Computed values

Q: What does r2SCAN meta-GGA give for the (110) surface plane of Hf₃CN₂ (space group I4/mmm) (film thickness 6.9 Å)?
A: The surface energy σ is 1.7 J m⁻².

Task: estimate the DFT-LDA result for the (0001) surface plane of 4H-silver (film thickness 16.5 Å).
Answer: surface energy σ 1.1 J m⁻²
Experimentally, Ag (Fm-3m) has a mean surface energy of 1.14 J/m².

Task: estimate the DFT (PBEsol) result for a (112̄0) slab of nickel monoaluminide (NiAl) (thickness ≈ 8 Å, indexed as {110} in the underlying cubic cell, Sn substituted for the outermost Al).
Answer: electron work function 4.3 eV

Task: estimate the r2SCAN meta-GGA result for a neutral vacancy on the As sublattice (site 1 of 5) in In₂Ga₄As₅Sb (space group P3m1) (36-atom simulation cell, with respect to the elemental phases) (remark: doubtful).
Answer: energy of formation 3.6 eV